Ta4ReN3 in Amm2, (101) facet; r²SCAN; E_surf 2.84 J/m2